Computed values

At the r2SCAN shifted to the HSE06 gap level, La4Au3O4Cl (space group Amm2, no. 38) shows a calculated onset above band gap of 0.59 eV, an onset of direct absorption at 10 per μm of 2.12 eV and an efficiency of an ideal solar cell 0.5 μm thick by direct absorption of 14.4 %. At the r2SCAN+rVV10 shifted to the HSE06 gap level, Mo3Te2Se7Br10 (space group P-1, no. 2) shows a calculated onset above band gap of 0.09 eV, an onset of direct absorption at 10 per μm of 3.08 eV, a direct absorption at 589 nm of 0.00 per μm and an efficiency of an ideal solar cell 0.5 μm thick by direct absorption of 12.3 %. According to r2SCAN+rVV10 shifted to the HSE06 gap, CsPHSe3 (space group C2/m, no. 12) has a calculated onset above band gap of 0.56 eV, an onset of direct absorption at 10 per μm of 3.34 eV, a direct absorption at 589 nm of 0.00 per μm and an efficiency of an ideal solar cell 0.5 μm thick by direct absorption of 8.2 %. At the r2SCAN+rVV10 shifted to the HSE06 gap level, Cs3RbNp2Se6 (space group C2/m, no. 12) shows a calculated onset above band gap of 0.16 eV, an onset of direct absorption at 10 per μm of 2.98 eV, a direct absorption at 589 nm of 4.6 per μm and an efficiency of an ideal solar cell 0.5 μm thick by direct absorption of 22.9 %. According to r2SCAN+rVV10 shifted to the HSE06 gap, Na4Cd3Se5 (space group Pnma, no. 62) has a calculated onset above band gap of 0.04 eV, an onset of direct absorption at 10 per μm of 3.26 eV, a direct absorption at 589 nm of 1.4 per μm and an efficiency of an ideal solar cell 0.5 μm thick by direct absorption of 20.5 %. According to r2SCAN+U+rVV10 shifted to the HSE06 gap, CsCuMn2Cl8 (space group P-3, no. 147) has a calculated onset above band gap of 0.12 eV, an onset of direct absorption at 10 per μm of 1.02 eV, a direct absorption at 589 nm of 11 per μm and an efficiency of an ideal solar cell 0.5 μm thick by direct absorption of 25.5 %. At the r2SCAN+rVV10 shifted to the HSE06 gap level, RbCrSnS4 (space group Pm) shows a calculated onset above band gap of 0.56 eV, an onset of direct absorption at 10 per μm of 3.18 eV, a direct absorption at 589 nm of 0.00 per μm and an efficiency of an ideal solar cell 0.5 μm thick by direct absorption of 8.7 %. According to r2SCAN shifted to the HSE06 gap, Ce4ThN5H4 (space group I-4, no. 82) has a calculated onset above band gap of 0.14 eV, an onset of direct absorption at 10 per μm of 0.52 eV, a direct absorption at 589 nm of 4.2 per μm and an efficiency of an ideal solar cell 0.5 μm thick by direct absorption of 3.9 %. According to r2SCAN+rVV10 shifted to the HSE06 gap, Bi2Ge3Te6 (space group R-3m, no. 166) has a calculated onset above band gap of 0.04 eV, an onset of direct absorption at 10 per μm of 1.32 eV, a direct absorption at 589 nm of 140 per μm and an efficiency of an ideal solar cell 0.5 μm thick by direct absorption of 29.5 %. According to r2SCAN+U shifted to the HSE06 gap, LaMoO4 (space group C2/c, no. 15) has a calculated onset above band gap of 0.72 eV, an onset of direct absorption at 10 per μm of 3.97 eV, a direct absorption at 589 nm of 0.32 per μm and an efficiency of an ideal solar cell 0.5 μm thick by direct absorption of 10.2 %. At the r2SCAN+rVV10 shifted to the HSE06 gap level, Co2VS3 (space group P2_1/m, no. 11) shows a calculated onset above band gap of 0.09 eV, an onset of direct absorption at 10 per μm of 1.39 eV, a direct absorption at 589 nm of 47 per μm and an efficiency of an ideal solar cell 0.5 μm thick by direct absorption of 27.0 %. At the r2SCAN shifted to the HSE06 gap level, YZnPO (space group P4/nmm, no. 129) shows a calculated onset above band gap of 1.16 eV, an onset of direct absorption at 10 per μm of 3.49 eV, a direct absorption at 589 nm of 0.012 per μm and an efficiency of an ideal solar cell 0.5 μm thick by direct absorption of 3.4 %. At the r2SCAN+rVV10 shifted to the HSE06 gap level, SrMg5Sb4 (space group P-3m1, no. 164) shows a calculated onset above band gap of 1.13 eV, an onset of direct absorption at 10 per μm of 2.45 eV, a direct absorption at 589 nm of 3.8 per μm and an efficiency of an ideal solar cell 0.5 μm thick by direct absorption of 7.7 %. According to r2SCAN shifted to the HSE06 gap, Cu2GeS3 (space group Cmc2_1, no. 36) has a calculated onset above band gap of 0.02 eV, an onset of direct absorption at 10 per μm of 2.09 eV, a direct absorption at 589 nm of 11 per μm and an efficiency of an ideal solar cell 0.5 μm thick by direct absorption of 31.2 %. At the r2SCAN+rVV10 shifted to the HSE06 gap level, CsRbSnSe3 (space group C2/m) shows a calculated onset above band gap of 0.05 eV, an onset of direct absorption at 10 per μm of 3.19 eV, a direct absorption at 589 nm of 0.00 per μm and an efficiency of an ideal solar cell 0.5 μm thick by direct absorption of 7.7 %. At the r2SCAN+rVV10 shifted to the HSE06 gap level, MoSe4Cl (space group P-1) shows a calculated onset above band gap of 0.40 eV, an onset of direct absorption at 10 per μm of 2.51 eV, a direct absorption at 589 nm of 0.00 per μm and an efficiency of an ideal solar cell 0.5 μm thick by direct absorption of 14.6 %. According to r2SCAN+U shifted to the HSE06 gap, Na2Ce3Br8 (space group P1, no. 1) has a calculated onset above band gap of 0.01 eV, an onset of direct absorption at 10 per μm of 0.85 eV, a direct absorption at 589 nm of 9.4 per μm and an efficiency of an ideal solar cell 0.5 μm thick by direct absorption of 24.1 %. At the r2SCAN+rVV10 shifted to the HSE06 gap level, Sr3ScSb3 (space group P2_1/c, no. 14) shows a calculated onset above band gap of 0.01 eV, an onset of direct absorption at 10 per μm of 2.07 eV, a direct absorption at 589 nm of 14 per μm and an efficiency of an ideal solar cell 0.5 μm thick by direct absorption of 27.5 %. According to r2SCAN+rVV10 shifted to the HSE06 gap, AlAsSe4 (space group C2/c, no. 15) has a calculated onset above band gap of 0.33 eV, an onset of direct absorption at 10 per μm of 2.41 eV, a direct absorption at 589 nm of 2.0 per μm and an efficiency of an ideal solar cell 0.5 μm thick by direct absorption of 20.8 %. According to r2SCAN+rVV10 shifted to the HSE06 gap, CsHg2Br (space group P2_1/m, no. 11) has a calculated onset above band gap of 0.76 eV, an onset of direct absorption at 10 per μm of 2.19 eV, a direct absorption at 589 nm of 0.00 per μm and an efficiency of an ideal solar cell 0.5 μm thick by direct absorption of 11.1 %. At the r2SCAN+U+rVV10 shifted to the HSE06 gap level, InVCl4 (space group C2/c, no. 15) shows a calculated onset above band gap of 0.03 eV, an onset of direct absorption at 10 per μm of 1.75 eV, a direct absorption at 589 nm of 5.4 per μm and an efficiency of an ideal solar cell 0.5 μm thick by direct absorption of 28.3 %. At the r2SCAN shifted to the HSE06 gap with spin–orbit coupling level, Cs2YbIBrCl2 (space group I4mm, no. 107) shows a calculated onset above band gap of 0.13 eV, an onset of direct absorption at 10 per μm of 3.52 eV, a direct absorption at 589 nm of 0.00 per μm and an efficiency of an ideal solar cell 0.5 μm thick by direct absorption of 7.7 %. According to r2SCAN+rVV10 shifted to the HSE06 gap, Hg2ZnTe3 (space group Cc, no. 9) has a calculated onset above band gap of 0.05 eV, an onset of direct absorption at 10 per μm of 2.03 eV, a direct absorption at 589 nm of 11 per μm and an efficiency of an ideal solar cell 0.5 μm thick by direct absorption of 20.7 %. According to r2SCAN+rVV10 shifted to the HSE06 gap, C11H11N5O7 (space group P-1, no. 2) has a calculated onset above band gap of 0.12 eV, an onset of direct absorption at 10 per μm of 2.80 eV, a direct absorption at 589 nm of 0.00 per μm and an efficiency of an ideal solar cell 0.5 μm thick by direct absorption of 8.3 %.